Calculated properties

Crystal	Space group	Method	Result
Fr2WF7	C2/c	r²SCAN+U	electron effective mass for density of states calculations 20 m₀; effective conduction band density of states (300 K) 2.2e+21 cm⁻³; spacing of the two lowest conduction bands in the spin channel of the CBM 0.00 eV; separation between Ec↑ and Ec↓ 0.54 eV; m*_DOS,h 18 m₀; effective density of states in the valence band at room temperature 2e+21 cm⁻³
MgMnTi2O6	R3	r²SCAN+U	electron effective mass for density of states calculations 20 m₀; effective conduction band density of states (300 K) 2.2e+21 cm⁻³; spacing of the two lowest conduction bands in the spin channel of the CBM 0.01 eV; effective hole mass 6.3 m₀; m*_DOS,h 6.9 m₀; effective density of states in the valence band at room temperature 4.5e+20 cm⁻³
rhombohedral Tl₆PoO₆	#148	r2SCAN meta-GGA	electron effective mass for density of states calculations 1.5 m₀; effective conduction band density of states (300 K) 4.4e+19 cm⁻³; ΔE to next CB 1.18 eV; effective hole mass 2.0 m₀; m*_DOS,h 7.6 m₀; effective density of states in the valence band at room temperature 5.2e+20 cm⁻³
triclinic Na₂Li₈U₁₁W₂O₄₄	#2	r2SCAN meta-GGA	electron effective mass for density of states calculations 20 m₀; effective conduction band density of states (300 K) 2.2e+21 cm⁻³; ΔE to next CB 0.13 eV; effective hole mass 7.4 m₀; m*_DOS,h 5.4 m₀; effective density of states in the valence band at room temperature 3.2e+20 cm⁻³
tetragonal Mg₃₀NiFeO₃₂	#123	r²SCAN+U	electron effective mass for density of states calculations 15 m₀; effective conduction band density of states (300 K) 1.4e+21 cm⁻³; spacing of the two lowest conduction bands in the spin channel of the CBM 0.00 eV; separation between Ec↑ and Ec↓ 0.58 eV; m*_DOS,h 14 m₀; effective density of states in the valence band at room temperature 1.3e+21 cm⁻³
triclinic C₂₀H₁₄N₆PdS₄	#2	r²SCAN+rVV10	electron effective mass for density of states calculations 6.5 m₀; effective conduction band density of states (300 K) 4.2e+20 cm⁻³; ΔE to next CB 0.89 eV; effective hole mass 7.5 m₀; m*_DOS,h 5.1 m₀; effective density of states in the valence band at room temperature 2.9e+20 cm⁻³
monoclinic AgFeP₂O₇	#14	r²SCAN+U	electron effective mass for density of states calculations 31 m₀; effective conduction band density of states (300 K) 4.2e+21 cm⁻³; spacing of the two lowest conduction bands in the spin channel of the CBM 0.00 eV; effective hole mass 20 m₀; m*_DOS,h 13 m₀; effective density of states in the valence band at room temperature 1.2e+21 cm⁻³
orthorhombic AgC₄PN₄F₂	#57	r2SCAN meta-GGA	electron effective mass for density of states calculations 12 m₀; effective conduction band density of states (300 K) 1.1e+21 cm⁻³; ΔE to next CB 0.00 eV; effective hole mass 38 m₀; m*_DOS,h 18 m₀; effective density of states in the valence band at room temperature 2e+21 cm⁻³
triclinic C₁₃H₈AgF₃N₂O₃S₂	#2	r²SCAN+rVV10	electron effective mass for density of states calculations 10 m₀; effective conduction band density of states (300 K) 8.1e+20 cm⁻³; ΔE to next CB 0.18 eV; effective hole mass 40 m₀; m*_DOS,h 11 m₀; effective density of states in the valence band at room temperature 8.8e+20 cm⁻³
Zr2IBr5	Amm2	r²SCAN+rVV10	electron effective mass for density of states calculations 2.9 m₀; effective conduction band density of states (300 K) 1.2e+20 cm⁻³; ΔE to next CB 0.22 eV; effective hole mass 0.29 m₀; m*_DOS,h 3.1 m₀; effective density of states in the valence band at room temperature 1.4e+20 cm⁻³
orthorhombic CsAg₃Cl₄	#65	r²SCAN+rVV10	electron effective mass for density of states calculations 0.41 m₀; effective conduction band density of states (300 K) 6.7e+18 cm⁻³; ΔE to next CB 1.81 eV; effective hole mass 0.91 m₀; m*_DOS,h 2.2 m₀; effective density of states in the valence band at room temperature 8.1e+19 cm⁻³
monoclinic LiMoP₂O₇	#4	r²SCAN+U	electron effective mass for density of states calculations 2.4 m₀; effective conduction band density of states (300 K) 9.5e+19 cm⁻³; spacing of the two lowest conduction bands in the spin channel of the CBM 0.06 eV; separation between Ec↑ and Ec↓ 0.07 eV; effective hole mass 12 m₀; m*_DOS,h 12 m₀
monoclinic CsRbPuO₃	#15	r2SCAN meta-GGA	electron effective mass for density of states calculations 8.2 m₀; effective conduction band density of states (300 K) 5.9e+20 cm⁻³; spacing of the two lowest conduction bands in the spin channel of the CBM 0.14 eV; separation between Ec↑ and Ec↓ 0.46 eV; effective hole mass 20 m₀; m*_DOS,h 12 m₀
rhombohedral zinc chloroborate boracite	-	r2SCAN meta-GGA	electron effective mass for density of states calculations 0.59 m₀; effective conduction band density of states (300 K) 1.1e+19 cm⁻³; ΔE to next CB 0.76 eV; effective hole mass 6.0 m₀; m*_DOS,h 8.7 m₀; effective density of states in the valence band at room temperature 6.5e+20 cm⁻³
triclinic C₈H₆N₄OS	#2	r²SCAN+rVV10	electron effective mass for density of states calculations 3.9 m₀; effective conduction band density of states (300 K) 1.9e+20 cm⁻³; ΔE to next CB 0.18 eV; effective hole mass 7.2 m₀; m*_DOS,h 8.4 m₀; effective density of states in the valence band at room temperature 6.1e+20 cm⁻³
monoclinic C₁₇H₂₁BrO	#4	r²SCAN+rVV10	electron effective mass for density of states calculations 2.9 m₀; effective conduction band density of states (300 K) 1.2e+20 cm⁻³; ΔE to next CB 0.18 eV; effective hole mass 4.4 m₀; m*_DOS,h 6.9 m₀; effective density of states in the valence band at room temperature 4.5e+20 cm⁻³
triclinic C₁₀H₁₀BrNS	#2	r²SCAN+rVV10	electron effective mass for density of states calculations 13 m₀; effective conduction band density of states (300 K) 1.1e+21 cm⁻³; ΔE to next CB 0.02 eV; effective hole mass 26 m₀; m*_DOS,h 18 m₀; effective density of states in the valence band at room temperature 1.9e+21 cm⁻³
monoclinic Cr₂(PO₄)I	#14	r²SCAN+U	electron effective mass for density of states calculations 9.2 m₀; effective conduction band density of states (300 K) 7e+20 cm⁻³; spacing of the two lowest conduction bands in the spin channel of the CBM 0.00 eV; effective hole mass 19 m₀; m*_DOS,h 11 m₀; effective density of states in the valence band at room temperature 9.2e+20 cm⁻³
trigonal KErMgCl₆	#163	r²SCAN+rVV10	electron effective mass for density of states calculations 6.4 m₀; effective conduction band density of states (300 K) 4.1e+20 cm⁻³; ΔE to next CB 0.00 eV; effective hole mass 7.0 m₀; m*_DOS,h 13 m₀; effective density of states in the valence band at room temperature 1.1e+21 cm⁻³
orthorhombic ordered In₀.₅Al₀.₅Cl₂	#62	r²SCAN+rVV10	electron effective mass for density of states calculations 2.7 m₀; effective conduction band density of states (300 K) 1.1e+20 cm⁻³; ΔE to next CB 0.00 eV; effective hole mass 2.2 m₀; m*_DOS,h 4.1 m₀; effective density of states in the valence band at room temperature 2.1e+20 cm⁻³
monoclinic Sb₂O₅ (diantimony pentoxide)	#15	r2SCAN meta-GGA	electron effective mass for density of states calculations 0.26 m₀; effective conduction band density of states (300 K) 3.3e+18 cm⁻³; ΔE to next CB 3.57 eV; effective hole mass 3.8 m₀; m*_DOS,h 6.0 m₀; effective density of states in the valence band at room temperature 3.7e+20 cm⁻³
rhombohedral BiSbTeSe₂	#160	r²SCAN+rVV10	electron effective mass for density of states calculations 0.24 m₀; effective conduction band density of states (300 K) 3e+18 cm⁻³; ΔE to next CB 0.58 eV; effective hole mass 0.37 m₀; m*_DOS,h 0.46 m₀; effective density of states in the valence band at room temperature 7.9e+18 cm⁻³
cubic ordered Ba₀.₂₅Ca₀.₇₅F₂	#221	r2SCAN meta-GGA	electron effective mass for density of states calculations 0.60 m₀; effective conduction band density of states (300 K) 1.2e+19 cm⁻³; ΔE to next CB 0.40 eV; effective hole mass 2.6 m₀; m*_DOS,h 5.4 m₀; effective density of states in the valence band at room temperature 3.1e+20 cm⁻³
C16H17ClO	P-1	r²SCAN+rVV10	electron effective mass for density of states calculations 5.4 m₀; effective conduction band density of states (300 K) 3.1e+20 cm⁻³; ΔE to next CB 0.03 eV; effective hole mass 6.0 m₀; m*_DOS,h 6.0 m₀; effective density of states in the valence band at room temperature 3.7e+20 cm⁻³